Simulation summary

r²SCAN+rVV10 predicts that BaYTe2 [R3m] has a mean Bader charge on barium atoms of 1.20 e, a mean Bader charge on yttrium atoms of 1.74 e and a mean Bader charge on tellurium atoms of -1.47 e. DFT-r2SCAN predicts that Sc5Mg2Pd2Au [P4/mbm] has a mean Bader charge on scandium atoms of 1.40 e, a mean Bader charge on magnesium atoms of 0.62 e, a mean Bader charge on palladium atoms of -2.85 e and a mean Bader charge on gold atoms of -2.52 e. DFT-r2SCAN gives Ti5MnCo6 [Cmmm] a mean Bader charge on titanium atoms of 1.34 e, a mean Bader charge on manganese atoms of 0.33 e and a mean Bader charge on cobalt atoms of -1.17 e. DFT-r2SCAN gives Ti2MoMn [P4/mmm] a mean Bader charge on titanium atoms of 1.04 e, a mean Bader charge on molybdenum atoms of -1.30 e and a mean Bader charge on manganese atoms of -0.78 e.